Computed values

We ran RPBE at r2SCAN's lattice on a pair made of Si substituting for Sb and interstitial H in zincblende gallium antimonide (F-43m) (C3v-symmetric defect, net charge 0) and found that its H–Si bond length at the defect (64-site supercell, single k-point) is 1.559 Å.

When a pair made of a C-site vacancy and interstitial H in 3C-silicon carbide (3C polytype, charge +3, nearly C3v symmetry) is calculated with HSE06 at r2SCAN's lattice (remark: the H fills the vacancy), the minimum H-Si bond distance at the defect site is 1.789 Å.